Calculated properties

When HLuO2 (Pmn21, No. 31) is calculated with DFT-PBE, the GH is 62.87 GPa, the VRH-averaged elastic modulus E is 157.8 GPa, the Poisson's ratio νH in the Hill approximation is 0.255, the longitudinal wave speed cL in a polycrystal is 4.970 km/s and the transverse acoustic velocity vT in polycrystalline form is 2.851 km/s. We ran DFT-r2SCAN on WTiO5 (Pmn21, No. 31) (pressurized to 5 GPa) and found that its cell volume per atom is 12.8 Å3/atom.